First-principles data

the reaction CH3CH2OH* → CH3CH2O* + H* on Mo(110) precovered with 2.3 acac per nm², 1.75 nm² cell, acac: acetylacetonate | rev-vdW-DF2 (remark: the layer has a lower arrangement that the search missed; the barrier may be too high, as the path starts above the reactants' lowest state) | dTS(O-H), breaking bond: 1.19 angstrom | magnitude of the imaginary frequency at the transition state in the rigid-slab approximation: 1078 cm^-1 | q_ads(TS), net Bader charge: -0.35 e | zero-point energy correction to the forward activation energy: -0.20 eV
β-Si3N4(0001) with 6.0 Si-H per nm² alongside 6.0 NH per nm², one impact of a neutral 25 eV Ar atom, incident along the surface normal, on a trajectory passing 0.10 Å from the H atom 0.6 Å above the top and 0.53 Å from the N atom 0.2 Å below the top, substrate at 0 K | PBEsol molecular dynamics (remark: not checked against measurements; one trajectory, not a mean) | KE of reflected Ar: 4.86 eV | percentage of initial kinetic energy retained by the reflected argon: 19.5 %
adsorbate-free Co(0001), band of the C-C stretch of CH bonded to two C (the 2nd highest in wavenumber of 4 such; one mode per cell) at the reacting site after the step aniline → NHPh* + H* (aniline dissociates at a bond to H), 0.8 nm² per periodic cell | PBEsol (remark: the product may have lower forms) | avg. bond length (stretching bonds): 1.445 angstrom
Sn 6-atom cluster on dimerized Si(100)-(2×1) carrying a single H on every dimer atom, unreacted adsorbed state | rev-vdW-DF2 (remark: the same calculation in r2SCAN+rVV10 missed its lab check) | E_upright/heaped − E_flat: -1.71 eV
the reaction SiOC(CH3)(CHC(CH3)(O))* → acac* + Si* on Ir(100), acac: acetylacetonate | harmonic transition-state theory on RPBE//rev-vdW-DF2 (remark: the barrier may be too low, as DFT didn't follow the whole path) | log10(kf/s⁻¹) at 200 °C: 5.0 | log10(kf/s⁻¹) at 300 °C: 6.4 | log10(kf/s⁻¹) at 400 °C: 7.3 | base-10 logarithm of the per-site reverse rate constant in s⁻¹ at 300 °C and unit coverages: 6.3
monoclinic ZrO2, complex formed by a La-for-Zr substitution and a N-for-O substitution, charge +1, spin 1/2, on the O site with 3 Zr at a mean 2.09 Å, about C1 symmetry, nucleus: Zr with 7 O at 2.06 to 2.33 Å, 3.22 Å from the atom with the most spin | r²SCAN on HSE06 geometries (remark: the isotropic part lacks core polarization; in a test radical the isotropic part was over 25% off the all-electron value) | axial hyperfine parameter b of ⁹¹Zr (defined by A∥ = a + 2b): -1.86 MHz
amorphous In-Zn oxide (In:Zn = 1:1), O atom (bonded to 2 In and 2 Zn at 2.00 to 2.21 Å), defect-free, quenched sample 5 | r2SCAN (remark: such values missed their lab check; a learned potential made the glass) | C_Q(¹⁷O): 1.26 MHz | η (EFG): 0.35
indium gallium oxide (amorphous, 3 In per 1 Ga), O atom (bonded to 2 In and 1 Ga; 2.50 Å from the defect) at an O vacancy (charge +2; the missing O was bonded to 4 In; nearest metals In at 2.5 Å, In at 2.6 Å, In at 2.7 Å, In at 2.8 Å and Ga at 2.9 Å) | HSE06 on r²SCAN geometries (remark: such values missed their lab check; a learned potential made the glass) | C_Q(¹⁷O): 4.06 MHz
sublimation 1/2 Fe2(C4H14NSi2)4(s) → FeC8H28N2Si4(g) (C4H14NSi2 has SMILES C[SiH](C)[N-][SiH](C)C), molecular crystal, space group P-1, Z = 1 in the primitive cell | r²SCAN+rVV10//rev-vdW-DF2 (remark: the same calculation in rev-vdW-DF2 missed its lab check on differences between like compounds; the crystal's bond lengths may be wrong, to judge by measurements) | heat of sublimation at 298 K: 179.9 kJ mol⁻¹
BAs (F-43m) at 6.25% Te occupancy of the As site (2.3×10²¹ Te atoms per cm³), neutral dopants in a periodic supercell, undoped r2SCAN lattice parameters, without SOC | HSE06 on r²SCAN geometries (remark: not checked against measurements) | EF − EC: 0.456 eV
SiO2 (P41212), α-cristobalite structure, in tension along [001], other stresses relaxed | r2SCAN (remark: past the first instability in r2SCAN) | lateral strain in the [100] direction at 16.2% elongation: 1.9 % | lateral strain in the [100] direction at 17.5% elongation: 1.4 % | lateral strain in the [100] direction at 20% elongation: 0.5 % | lateral strain in the [100] direction at 22.5% elongation: -0.4 % | lateral strain in the [100] direction at 25% elongation: -1.2 % | lateral strain in the [100] direction at 27.5% elongation: -2.0 %
aqueous-phase Si–O bond scission by H3PO4 + H3O⁺ in the SiO2 model cluster Si(OSiH3)(OH)2-OH, microsolvated with 3 more H2O, 1 mol/L etchant, pre-formed etchant complex, another alternative beyond the first, associative | LC-ωPBE-D3(BJ)/SMD//B3LYP-D4 (remark: this method missed its lab check) | effective activation Gibbs energy at 25 °C (maximum rise above the lowest preceding minimum, reactants included): 67.9 kJ mol⁻¹
OH/H-terminated Ge(100)-(2×1) (one of each per dimer, all OH on the same side of the dimer row), O atom (in HO4Ru; bonded to Ru) of reacted RuO4 (turned into HO4Ru (with H from the slab, on Ge)), θ = 0.78 nm⁻² | HSE06 ΔSCF on r²SCAN+rVV10 geometries (remark: its lab check passed, but had no case like this; other products may be lower; less sure, as electrons probably drifted into a level that the hole pulls down) | O 1s binding energy (referenced to the vacuum level of the adsorbate-free surface, calibrated to one measured line): 535.15 eV
amorphous In-Ga-Zn oxide (In:Ga:Zn = 1:3:2), metal atom (of those within 4 Å) whose 1s level changes most at an O vacancy (charge +2) | LAK on r²SCAN geometries (remark: such values missed their lab check; a learned potential made the glass; some sites include a lasting rearrangement of the glass) | ⁶⁷Zn nuclear quadrupole coupling constant C_Q (mean absolute value, 13 sites with Zn in that position): 37.5 MHz | min abs(C_Q) of ⁶⁷Zn over 13 sites where the atom is Zn: 8.6 MHz | max abs(C_Q) of ⁶⁷Zn over 13 sites where the atom is Zn: 57.7 MHz | standard deviation (1σ) of the magnitude of the ⁶⁷Zn quadrupolar coupling constant C_Q over 13 Zn sites: 16.0 MHz | mean abs(C_Q) of ⁶⁷Zn over 4 sites coordinated by 3 O: 51.9 MHz | mean abs(C_Q) of ⁶⁷Zn over 7 sites coordinated by 4 O: 29.3 MHz
SiHCl3(ads) on clean Ti(0001), coverage 0.84 per nm², reacted: split into SiH (on Ti) and 3 × Cl (on Ti), 3 Si-Cl bonds opened | vdW-DF2 (remark: the same calculation in r2SCAN+rVV10 missed its lab check; other products may be lower) | ΔE_ads, reactive, from the gas phase (exothermic < 0): -6.62 eV
diffusion of the pair of substitutional Si and a vacancy on Ni sites along the Σ7 (321)[-111] symmetric tilt grain boundary in CsCl-type NiAl | PBEsol (remark: not checked against measurements; a path might leave an antisite behind; the defect's lowest form includes an antisite, and might come apart) | lowest-direction migration energy relative to bulk: -0.40 eV | migration barrier in the easiest direction minus the bulk's, plus the segregation energy: -1.60 eV
Si-C bond rupture in the Si(OH)3-CH2F model cluster by OH⁻(aq), representing a pristine or plasma-processed low-k film, 3 additional explicit water molecules, 1 M etchant, associative mechanism | B3LYP-D4/C-PCM (remark: this method missed its lab check) | Gibbs free energy at 25 °C of the upper point relative to the lower point (points taken from the ωB97M-V barrier): 128.9 kJ mol⁻¹
layered hexagonal (held flat) AlN with C on 2.08% of the anion sites and O on 2.08% of the anion sites, unstrained Al48CN46O supercell | r2SCAN (remark: not checked against measurements) | energy difference from the wurtzite phase, E − E_wurtzite: 219.0 meV per formula unit
reaction Ru(tmm)(CO)3* + O* → Ru(CO)3* + CH2C(CH2)CH2O* on Ru(10-11), tmm: trimethylenemethane | harmonic transition-state theory on RPBE//rev-vdW-DF2 (remark: a ligand is bound by another atom than usual; only an estimate, as no saddle converged) | base-10 logarithm of the per-site reverse rate constant in s⁻¹ at 300 °C and unit coverages: 2.6
NiSi2 (#225), vacancy-mediated migration of K, substitutional on the Si site, paired with a Si vacancy, chemical potentials limited by the elemental phases or spontaneous vacancy formation, competing compounds neglected | RPBE on r²SCAN geometries (remark: the same calculation in r2SCAN missed its lab check; diffusion in real samples may be far faster) | diffusion activation energy at the equilibrium vacancy concentration under Ni-rich conditions: 0.45 eV | diffusion activation energy at the equilibrium vacancy concentration under Si-rich conditions: 0.92 eV
reaction of the HF2⁻ anion with Sn(OH)3–OSn(OH)3 (model compound for SnO2) that cleaves the Sn–O linkage in water, plus 4 explicit H2O, etchant conc. 1 M, route beginning with attachment of the incoming group to the metal | B3LYP-D4/C-PCM (remark: this method missed its lab check; the metal has fewer neighbors than in many solids, so may react far more easily than its film; the metal may hold too few waters; ωB97M-V's barriers on metals are below measured ones; forms with a further bridge, which can be much lower, were left out) | Gibbs free energy at 25 °C of the upper point relative to the lower point (points taken from the ωB97M-V barrier): 54.3 kJ mol⁻¹
TiB2 (#191), vacancy-mediated migration of Rh, replacing titanium, with a titanium-site vacancy as its partner | RPBE on r²SCAN geometries (remark: not checked against measurements; activation energies built on it missed their lab check) | activation energy for migration within the (001) plane: 5.20 eV | Em (3D), upper bound: 8.44 eV | maximum saddle-point energy of the dopant-moving jumps, with the lowest dopant–vacancy pair as zero: 3.55 eV
a free-standing (101) film of 4 cation layers cut from polar orthorhombic (Pca21) Hf0.5Zr0.5O2, polar axis c, Hf and Zr in alternate planes, with 1 × (OH⁻ added on the positive face and H⁺ added on the negative face) per 37 Å² cell | PBEsol on r²SCAN+rVV10 geometries (remark: not checked against measurements; the bare film is only metastable) | total-energy change per pair of compensating surface charges, relative to the bare film, with H2O consumed (negative if favored): -2.518 eV
a-In–Ga–Zn–O with cation ratio In:Ga:Zn = 4:1:1, O atom (bonded to 4 In; 2.75 Å from the defect) at an O vacancy holding two H (charge +2; as one H on metal and a hydroxyl; the missing O was bonded to 3 In and 1 Zn; nearest metals In at 2.1 Å, In at 2.3 Å, Zn at 2.3 Å, In at 2.6 Å and Ga at 3.3 Å) | HSE06 on r²SCAN geometries (remark: such values missed their lab check; a learned potential made the glass) | C_Q(¹⁷O): 2.62 MHz